Sn in +3% strained Si(001) in the presence of Br (Δμ = 0 eV)
functional: r²SCAN
critical Δμ for surface clearing: -1.11 eV
distance in μ from phase coexistence: 1.1 eV